Computed values

1. amorphous In-Zn-O with In:Zn = 1:5, O atom (of a hydroxyl; neighbours Zn at 1.96 Å (which has 4 O), Zn at 2.03 Å (4 O), In at 2.46 Å (4 O); H at 0.976 Å; 0.98 Å from the defect) at interstitial H (charge -1; as a hydroxyl; nearest metals Zn at 2.3 Å, Zn at 2.4 Å, Zn at 2.4 Å, Zn at 2.5 Å and In at 2.8 Å): r²SCAN ΔSCF (remark: a learned potential made the glass; it may ionize in a larger cell; metals trap two of the electrons, and in HSE06 such forms are almost never as stable as charge +1; without the cell's charged background, about 0.2 eV higher per unit of positive charge) O 1s core-level binding energy shift relative to the O average in the defect-free film 1.09 eV
2. amorphous Ga-Zn-O with Ga:Zn = 5:1, O atom (bonded to 2 Ga and 1 Zn; 3.67 Å from the defect) at an O vacancy (charge 0; the missing O was bonded to 3 Ga; nearest metals Ga at 1.5 Å, Ga at 1.6 Å, Ga at 2.2 Å, Ga at 3.4 Å and Ga at 3.7 Å): HSE06 on r²SCAN geometries (remark: such values missed their lab check; a learned potential made the glass) C_Q(¹⁷O) 6.10 MHz
3. pristine molybdenum (110) substrate, surface Mo atom (bonded to 10 Mo, and to Cl of the adsorbate; level with the adsorbate-free surface's top heavy atom; one of 3 alike) beside reacted SiMe3Cl (split into C3H9Si (on Mo) and Cl (on Mo)), coverage 0.89 per nm²: r²SCAN ΔSCF on r²SCAN+rVV10 geometries (remark: its lab check passed, but had no case like this; other products may be lower) Mo 3d5/2 core-level binding energy relative to E_F (calibrated against one experimental peak) 227.73 eV, Mo 3d5/2 CLS relative to the substrate component -0.16 eV, Mo 3d5/2 initial-state shift vs. the substrate line -0.01 eV, screening component of the substrate-referenced molybdenum 3d5/2 binding-energy shift -0.15 eV
4. monoclinic HfO2 (P21/c), La on Hf's site next to interstitial H, charge -1, spin 1/2, about C1 symmetry, nucleus: Hf with 7 O at 2.05 to 2.26 Å, 3.46 Å from the atom with the most spin: r²SCAN on HSE06 geometries (remark: hardly checked against measurements for such a metal; this charge is never the stable one; the orbital term is left out, and may be large; the isotropic part lacks core polarization) ¹⁷⁷Hf isotropic hyperfine parameter a_iso 9.34 MHz, axial part (A∥ − A_iso)/2 of the ¹⁷⁷Hf hyperfine tensor -0.43 MHz
5. amorphous Ga-Zn oxide (Ga:Zn = 1:5), Zn atom (neighbours O at 1.81, 1.86 and 2.03 Å; nearest metal Zn at 2.76 Å; 4.17 Å from the defect) at an O vacancy (charge +1; the missing O was bonded to 4 Zn; nearest metals Zn at 1.8 Å, Zn at 1.9 Å, Zn at 2.0 Å, Zn at 2.4 Å and Zn at 3.1 Å): LAK on r²SCAN geometries (remark: a learned potential made the glass; this form is never the stable one in HSE06) N_s↑ − N_s↓ in the atom's PAW sphere 0.005 electrons, spin-up minus spin-down p occupancy of the atom's PAW sphere 0.002 electrons, l = 2 spin population in the atom's PAW augmentation sphere 0.000 electrons
6. CH₃CH₂CH₂* → CH₃CHCH₂* + H* on the Al-terminated θ-CuAl₂(001) surface: r²SCAN+rVV10//rev-vdW-DF2 (remark: not checked against measurements) energy of reaction with all species adsorbed separately 0.11 eV
7. aqueous cleavage of the Sn-O bond of Sn(CH3)(OH)2-OSn(OH)2CH3 (a cluster model of a tin-oxo resist) by acetic acid, 3 further explicit waters, etchant at 1 mol/L, a path on which the metal first binds the new group: ωB97M-V/SMD//B3LYP-D4 (remark: this method missed its lab check; the change with temperature is unreliable; rough, as its top isn't a saddle; the metal has fewer neighbors than in many solids, so may react far more easily than its film; the metal may hold too few waters; ωB97M-V's barriers on metals are below measured ones; forms with a further bridge, which can be much lower, were left out) Gibbs free energy of activation ΔG‡ at 80 °C for the greatest climb from the reactants or any previously reached minimum 21.6 kJ mol⁻¹, log10 of the pseudo-first-order Eyring rate constant per bond in s⁻¹ at 80 °C and 1 mol/L etchant 9.7
8. the gas-phase dissociative electron attachment e⁻ + SiCl(NMe2)2 → SiCl(NMe2) + NMe2⁻: PBE0-D3(BJ)//ωB97X-D3(BJ) (remark: not checked against measurements) thermodynamic energy threshold E_thr at 0 K 1.58 eV